DFT results

With rev-vdW-DF2, we obtain for free-standing single layer of 1T-PtSe2 with one adsorbed sodium atom a preferred charge state when the Fermi level lies at the middle of the band gap of 1 e. With r²SCAN ΔSCF, we obtain for an O atom (neighbours Ga at 1.85 Å (which has 4 O), Zn at 2.05 Å (4 O), Zn at 2.13 Å (5 O), In at 2.15 Å (5 O); 3.01 Å from the defect) at an O vacancy (charge 0; the missing O was bonded to 1 In, 1 Ga and 1 Zn; nearest metals Ga at 1.8 Å, In at 2.1 Å, Zn at 2.4 Å, Ga at 2.8 Å and Ga at 3.2 Å) in InGaZnO4 in the amorphous state (remark: not checked against measurements; a learned potential made the glass; it may ionize in a larger cell) an O 1s chemical shift in binding energy, referenced to the average of all O sites in the defect-free film of 0.26 eV. Calculations on wurtzite AlN with Li on 12.5% of the cation sites and V on 12.5% of the cation sites (stress-free, one quasi-random Al36Li6V6N48 cell) with r²SCAN+rVV10 yield an ECN(N) of 3.8 and an average length of bonds to N of 1.885 Å. With RPBE//rev-vdW-DF2, we obtain for C2H4/Ru(10-15) (remark: the same calculation in rev-vdW-DF2 missed its lab check on binding energies) an adsorption Gibbs free energy ΔG_ads(T, p) at T = 200 °C and p = 10 Pa, harmonic approximation of 0.09 eV, an adsorption Gibbs free energy ΔG_ads(T, p) at T = 300 °C and p = 10 Pa, harmonic approximation of 0.33 eV and an adsorption Gibbs free energy ΔG_ads(T, p) at T = 400 °C and p = 10 Pa, harmonic approximation of 0.57 eV. With HSE06 band edges on the r²SCAN+rVV10 line-up, we obtain for a short-circuited capacitor of tetragonal P4mm PbTiO3(001) with Rh-terminated RhAl(001) electrodes (16 cation planes thick, ending in TiO2 below and PbO above, CsCl-type RhAl strained to fit the film, abrupt single-domain model, polarized away from the top interface) (remark: this method missed its lab check; the electrode is strained by up to 7.8%; carriers spilled into the film in r2SCAN+rVV10, so barriers and fields reflect a pinned band edge, not the interface) an EC − EF at the interface that the polarisation points away from of 1.27 eV, an electron injection barrier at the electrode to which the polarization points of 0.13 eV, a φBp at the interface where P points from the electrode into the film of 1.62 eV and a hole Schottky barrier height with polarization pointing toward the interface of 2.76 eV. With CCSD(T)//ωB97X-D3(BJ), we obtain for gas-phase ligand exchange between In(CH3)3 and SiH2Cl2 to form InH(CH3)2 and SiHCl2CH3 (remark: not checked against measurements) an enthalpy of reaction at 298 K of -32.6 kJ/mol. With r²SCAN + Boltzmann transport with a constant mean free path, we obtain for V2CAs [P63/mmc] (r2SCAN structure) (remark: this method missed its lab check) a 295 K ordinary Hall coeff. (low field, B along a, − for electrons, + for holes) of -0.818 ×10⁻¹⁰ m³/C, an initial slope dρ_H/dB of the ordinary Hall resistivity at 295 K for B ∥ c (negative if electron-like) of -2.93 ×10⁻¹⁰ m³/C and a low-field ordinary Hall constant at 295 K, averaged over field directions (positive if hole-like) of -1.52 ×10⁻¹⁰ m³/C. With PBE0-D3(BJ) on r²SCAN+rVV10 geometries, we obtain for the reaction Si-C + HF → Si-F + H-C of one molecule with one Si-C bond in hybrid organosilica glass (SiCOH) with CH2 substituted for one in four bridging oxygens (simulation cell Si32C16O48H32) (one typical bond, r = 1.86 Å, θ(Si–C–X) = 107°/110°/115°, nearest neighbors of attacked Si: 2 O and 2 C, of leaving C: 2 H and 2 Si) (remark: the glass is a bond-switching model) a theoretical electronic gap of the cell at k = 0 before the gas molecule enters of 7.13 eV, a theoretical Eg(Γ) of the cell in the reactant complex of 7.13 eV, a theoretical zone-center band gap of the transition-state supercell of 7.11 eV and a theoretical Γ-point electronic gap of the cell in the reaction's final state of 7.17 eV. With HSE06, we obtain for interstitial Rh in diamond cubic Si [Fd-3m] (charge 0, spin 1/2, about C2v symmetry, nucleus: Si with 4 Si at 2.35 to 2.36 Å, 4.53 Å from the atom with the most spin, mean of 4 alike) (remark: sensitive to the k-mesh) an atomic spin population (Voronoi partitioning) of 0.016 electrons, a Ns↑ − Ns↓ in the atom's PAW sphere of 0.002 electrons and a site-projected net spin of p character (PAW sphere) of 0.006 electrons. With r²SCAN+rVV10, we obtain for the reaction O-H* + Ru(cymene)(chd) → O-Ru(cymene)(chd·H)* (Ru(cymene)(chd) = (1,3-cyclohexadiene)(p-cymene)ruthenium) at a full inhibitor layer of bis(dimethylamino)dimethylsilane (bound by SiMe2(NMe2)2 + H* → SiC4H12N* + C2H7N; 2.1 per nm²), less one molecule per cell, on amorphous SiO2 surface bearing 4.1 OH groups per nm² (A = 1.45 nm² per cell) (remark: one patch of a glass that a learned potential made; the reference layer relaxed to a lower form; the slab has a lower form) a net Bader charge of the reacting O atom at the TS of -1.55 e, a net Bader charge of the reacting H atom at the TS of 0.33 e, a net Bader charge of the reacting Ru atom at the TS of 0.74 e and a net Bader charge of the reacting C atom at the TS of -0.19 e. Calculations on a free-standing (100) film of 6 cation layers cut from monoclinic (P21/c) HfO2 (with 2 × (O added as a peroxide) on each face per 27 Å² cell) with one-shot HSE06 on r²SCAN+rVV10 orbitals and geometries (remark: not checked against measurements; the k-mesh can miss a band edge) yield an electron affinity from the bulk CBM, averaged over both surfaces of 4.33 eV. With DD-PBE0 on HSE06 geometries, we obtain for a Pt-for-Zn substitution (Pt_Zn) in zincite (zinc oxide) (charge +2, spin 1, about C3v symmetry, nucleus: O with 4 Zn at 1.94 to 1.98 Å, 4.97 Å from the atom with the most spin, mean of 6 alike) (remark: the ground state is unsure) a ¹⁷O isotropic hyperfine coupling constant of -1.46 MHz, a ¹⁷O anisotropic hfi parameter (A∥ − a)/2 of -0.84 MHz, a ¹⁷O CQ of -0.38 MHz and an atomic spin population (Voronoi partitioning) of 0.009 electrons. Calculations on the surface reaction C2H5(a) → CH3(a) + CH2(a) on NiSi(010) terminated by both Ni and Si atoms (cell with b < a < c) with harmonic transition-state theory on optB88-vdW//rev-vdW-DF2 (remark: the same calculation in rev-vdW-DF2 missed its lab check on barriers) yield a log10(k1/s⁻¹), forward step, T = 200 °C of -9.8, a log10(k1/s⁻¹), forward step, T = 300 °C of -5.9, a log10(k1/s⁻¹), forward step, T = 400 °C of -3.2 and a log10 of the reverse rate constant in s⁻¹ at 300 °C, per site at unit coverages of -9.6. With r²SCAN+rVV10, we obtain for a free-standing (011) film of 8 cation layers cut from polar orthorhombic (Pca21) ZrO2 (polar axis c, with 1 × (Cl⁻ added on the positive face and H⁺ added on the negative face) per 38 Å² cell) (remark: not checked against measurements) a surface energy γ (mean of both faces, relative to the crystal and free HCl at 0 K) of 1.25 J m-2, a ΔE vs. bulk m-phase (P21/c) and free HCl at 0 K of 403.1 meV per cation and a parent-crystal ΔE vs. bulk monoclinic (P21/c) of 34.8 meV per cation. With PBEsol on r²SCAN geometries, we obtain for interstitial F (2.3 Å into the electrode from the electrode's outer plane; nearest its centre are F at 0.0 Å, Ti at 2.2 Å and Ti at 2.2 Å) in a stack of sandwich of non-crystalline HfO2 between TiN(001) slabs (oxygen content raised by 5.2 atoms per nm²) (remark: atoms' shifts narrowly missed their lab check; one small model of the interface; the stack has a lower, rebuilt form; includes a wider rearrangement of the stack; atoms move off their sites; a lower structure may be missing) a defect-induced ΔEB(Ti 2p) (initial state, averaged over 2 atoms 2.2 Å from the defect center) of -0.06 eV, a defect-induced Ti 2p BE shift without final-state effects (one atom 2.3 Å from the defect center, lower signed value of the 2 site types there) of 0.00 eV, an initial-state Ti 2p BE shift due to the defect for the atom with the higher of 2 distinct values 2.3 Å from its center of 0.06 eV, a defect-induced initial-state Ti 2p core-level shift for one atom 2.4 Å from the defect center of -0.03 eV, a defect-induced initial-state N 1s core-level shift for one atom 2.6 Å from the defect center of 0.13 eV and a defect-induced initial-state N 1s core-level shift for one atom 2.8 Å from the defect center of 0.05 eV. Calculations on the reaction N-H* + AlMe3 → N-AlMe2* + CH4 (first ligand exchange) on AlN(10-10) with NH2 on every surface Al and H on every surface N, one per atom (A = 0.93 nm² per surface cell) with ωB97M-V//r²SCAN+rVV10 (remark: not checked against measurements; includes a rearrangement after desorption; other bonds change too) yield an energy required to desorb the gaseous product of -0.04 eV.